Within r2SCAN on HSE06 geometries, a vacancy of O in α-quartz SiO2 in P3221 (charge +1, spin 1/2, about C1 symmetry) (remark: this charge is never the stable one) is found to have a net spin on all the O atoms of 0.26 electrons and a net spin on all the Si atoms of 0.74 electrons.